First-principles data

* Ba2SrFe2O6 (I4/mmm, tetragonal): r2SCAN+U 11 component of the elastic stiffness tensor in Voigt notation 180 GPa, 12 component of the elastic stiffness tensor in Voigt notation 121 GPa, 13 component of the elastic stiffness tensor in Voigt notation 57.2 GPa, 33 component of the elastic stiffness tensor in Voigt notation 171 GPa, 44 component of the elastic stiffness tensor in Voigt notation 44.3 GPa, 66 component of the elastic stiffness tensor in Voigt notation 105 GPa
* Ta3V2Mo3 (Immm, orthorhombic): r2SCAN bulk modulus 224 GPa
* BaAg2GeSeS3 (P1, triclinic): r2SCAN+rVV10 conduction-band effective mass 0.31 mₑ
* MgAg14Al (Amm2, orthorhombic): r2SCAN average net Bader charge per Mg atom 1.57 e, average net Bader charge per Ag atom -0.16 e, average net Bader charge per Al atom 0.65 e
* AgBiAuSe3 (P2_1/m, monoclinic): r2SCAN+rVV10 average QTAIM atomic volume of Ag 18.4 Å³, average QTAIM atomic volume of Bi 24.1 Å³, average QTAIM atomic volume of Au 21.9 Å³, average QTAIM atomic volume of Se 27.2 Å³
* RbNaPtP2 (Cmcm, orthorhombic): r2SCAN average net Bader charge per Rb atom 0.77 e, average net Bader charge per Na atom 0.84 e, average net Bader charge per Pt atom -0.49 e, average net Bader charge per P atom -0.56 e
* Pd8Cu2Si (C2/m, monoclinic): r2SCAN interband imaginary permittivity ε″ at 0.5 eV 77, interband imaginary permittivity ε″ at 0.75 eV 55, interband imaginary permittivity ε″ at 1 eV 41, interband imaginary permittivity ε″ at 1.25 eV 35, interband imaginary permittivity ε″ at 1.5 eV 29, interband imaginary permittivity ε″ at 2 eV 21
* NiIr4ZnGa2 (P4/mmm, tetragonal): r2SCAN calculated E_g (with SOC) 0.00 eV
* MnNiSb2 (P-3m1, trigonal): r2SCAN average net Bader charge per Mn atom 0.67 e, average net Bader charge per Ni atom -0.25 e, average net Bader charge per Sb atom -0.21 e
* YNiIn6 (P4/mmm, tetragonal): r2SCAN reflectance at a wavelength of 450 nm 65 %, reflectance at a wavelength of 550 nm 65 %, reflectance at a wavelength of 633 nm 65 %, reflectance at a wavelength of 650 nm 64 %
* MgTi5Ir6 (Immm, orthorhombic): r2SCAN ε′(633 nm) 17, absorptive part ε_2 of the complex permittivity for 633 nm light 31
* Sr7SiN6 (Pbcn): r2SCAN electron DOS effective mass 0.37 mₑ, conduction band effective density of states N_c at 300 K 5.6e+18 cm⁻³, gap to the next-higher conduction band 0.56 eV, valence-band hole effective mass 7.9 mₑ, hole DOS mass m_dh 12 mₑ, N_v at 300 K 9.8e+20 cm⁻³
* FrRbAt2 (R-3m, rhombohedral): r2SCAN shifted to the HSE06 gap + spin-orbit coupling n(E ⊥ c) at 589 nm 1.87, n_c(589 nm) 1.88
* Sr2CaRh4As3 (P-4m2, tetragonal): r2SCAN principal component of the electric field gradient at the strontium site 3.25 ×10²¹ V/m², Sr-site field-gradient asymmetry parameter 0.67, magnitude of the Sr quadrupole coupling constant 23.9 MHz, highest-frequency Sr NQR line 3.84 MHz, principal component of the electric field gradient at the calcium site 3.01 ×10²¹ V/m², Ca-site field-gradient asymmetry parameter 0.00
* Gd2BiAuO6 (P-1, triclinic): r2SCAN conduction-band effective mass 0.86 mₑ
* CsK2OI (P4/mmm, tetragonal): r2SCAN+rVV10 E_hull 55 meV/atom, cohesive energy 2.79 eV/atom, crystallographic density D_x 3.58 g/cm3, ΔH_f (incl. SOC) -1.402 eV/atom
* ZrNi15Ge4 (P4/mmm, tetragonal): r2SCAN interband imaginary permittivity ε″ at 3 eV 13, interband imaginary permittivity ε″ at 5 eV 8.6
* MgPt3B (C2, monoclinic): r2SCAN PDOS(E_F) of platinum 5d orbitals per eV per atom of Pt 0.24, PDOS(E_F) of boron 2p orbitals per eV per atom of B 0.25
* BaPd(IO3)4 (P1, triclinic): r2SCAN energy separation between the two highest valence bands 0.03 eV
* ZrVCr (Imma, orthorhombic): r2SCAN (ρλ)_max (worst transport axis) 14.1 ×10⁻¹⁶ Ω m²
* Sc3Hf3MnSb2 (P-62m, hexagonal): r2SCAN Sc 3d PDOS per atom integrated over occupied states 1.8, DOS-weighted average of E − E_F over occupied Sc 3d states -1.54 eV, Hf 5d PDOS per atom integrated over occupied states 3.1, DOS-weighted average of E − E_F over occupied Hf 5d states -1.69 eV, Mn 3d PDOS per atom integrated over occupied states 5.7, DOS-weighted average of E − E_F over occupied Mn 3d states -2.32 eV
* TlYBeF6 (P2_1/m, monoclinic): HSE06 calculated bandgap energy 6.70 eV
* PtZnAl4 (I4_1/amd, tetragonal): r2SCAN spectral position of the reflectivity minimum 560 nm, reflectivity at the dip 34 %
* C13H14CoN2O8S2 (P-1, triclinic): r2SCAN+rVV10 N 2p PDOS per atom integrated over occupied states 3.5, N 2p-band center vs. VBM (occupied states) -5.21 eV, H 1s PDOS per atom integrated over occupied states 0.6, H 1s-band center vs. VBM (occupied states) -6.98 eV, Co 3d PDOS per atom integrated over occupied states 7.2, Co 3d-band center vs. VBM (occupied states) -1.78 eV
* NbVF6 (Fm-3m, cubic): r2SCAN+U shifted to the HSE06 gap long-wavelength limit of the optical refractive index n_∞ 1.69, clamped-ion dielectric permittivity ε(∞) 2.85, real part of the complex refractive index at 589 nm 1.90, photon energy at which the direct absorption coefficient reaches 1 μm⁻¹ 2.67 eV, calculated absorption edge offset above E_g 0.63 eV, photon energy at which the direct absorption coefficient reaches 10 μm⁻¹ 2.71 eV
* LiBa2CuH6 (Fm-3m, cubic): r2SCAN energy separation between the two highest valence bands 1.52 eV
* Ba2Pt6GaP (R-3m): r2SCAN PDOS(E_F) of barium 5d orbitals per eV per atom of Ba 0.17, PDOS(E_F) of platinum 5d orbitals per eV per atom of Pt 0.42, PDOS(E_F) of gallium 4s orbitals per eV per atom of Ga 0.004, PDOS(E_F) of gallium 4p orbitals per eV per atom of Ga 0.14, PDOS(E_F) of phosphorus 3p orbitals per eV per atom of P 0.32
* Nb4VGa3 (I4/mcm, tetragonal): r2SCAN total magnetic moment per atom 0.00 μB/atom
* Mg2AgZn (Pmmm, orthorhombic): r2SCAN principal component of the electric field gradient at the magnesium site 0.03 ×10²¹ V/m², principal component of the electric field gradient at the silver site -0.32 ×10²¹ V/m², Ag-site field-gradient asymmetry parameter 0.49, principal component of the electric field gradient at the zinc site -0.34 ×10²¹ V/m², Zn-site field-gradient asymmetry parameter 0.22, magnitude of the Zn quadrupole coupling constant 1.02 MHz
* PbIn2S4 (Pnma): r2SCAN d_NN(In–S) 2.56 Å, d_NN(Pb–S) 2.96 Å
* MgCu3Al2 (P4/mmm, tetragonal): r2SCAN reflectance at a wavelength of 450 nm 73 %, reflectance at a wavelength of 550 nm 73 %, reflectance at a wavelength of 633 nm 70 %, reflectance at a wavelength of 650 nm 70 %
* V2CTe2 (P-3m1): r2SCAN+rVV10 interband imaginary permittivity ε″ at 0.5 eV 47, interband imaginary permittivity ε″ at 0.75 eV 37, interband imaginary permittivity ε″ at 1 eV 21, interband imaginary permittivity ε″ at 1.25 eV 18, interband imaginary permittivity ε″ at 1.5 eV 17, interband imaginary permittivity ε″ at 2 eV 22